DFT results

Crystal & Space group & Case & Functional & Result \\
\hline
C14 Laves phase TaCo$_{2}$ & - & - & MN15-L & density of states within about 0.4 eV of the Fermi level 1.332 states/eV per atom \\
tetragonal FeNi$_{9}$Zn$_{2}$ & P4/mmm, tetragonal & - & MGGAC & density of states within about 0.4 eV of the Fermi level 0.657 states/eV per atom; spin polarisation near the Fermi level -50.80 %; largest spin moment on one atom 3.197 μB \\
rhombohedral CaY$_{3}$Al$_{8}$ & R3m, rhombohedral & -2% biaxial strain in the (0001) plane & GGA-PBEsol & density of states within about 0.4 eV of the Fermi level 0.539 states/eV per atom; energy relative to the unstrained cell 8.665 meV/atom; mean in-plane stress, positive in tension -3.576 GPa \\
TiNb3S6Se2 & R-3m & - & GGA-PBEsol & density of states within about 0.4 eV of the Fermi level 0.495 states/eV per atom \\
tetragonal ZrIr$_{2}$SiGe & I4mm, tetragonal & -4.5% uniaxial strain along [001] & r²SCAN & density of states within about 0.4 eV of the Fermi level 0.359 states/eV per atom; energy relative to the unstrained cell 31.32 meV/atom; uniaxial stress, positive in tension -14.00 GPa \\
trigonal In$_{2}$PAs & P$\bar{3}$m1, trigonal & P-3m1 order with 12% unlike pairs & HSE & density of states within about 0.4 eV of the Fermi level 0.257 states/eV per atom \\
In2Al2SeS3 & C2/m & C2/m order with 60% unlike pairs & vdW-DF-cx & density of states within about 0.4 eV of the Fermi level 0.084 states/eV per atom \\
Zr3HfSe2Te6 & P2/m & -2.4% biaxial strain in the (010) plane & HSE & density of states within about 0.4 eV of the Fermi level 0.128 states/eV per atom \\